1. Ir1 Ti4 Zn1 (No. 123): MS0 formation energy -0.49 eV atom⁻¹
2. Al3 Cu1 Ni1 Pt1 (No. 38): GGA-PBEsol formation energy -0.50 eV atom⁻¹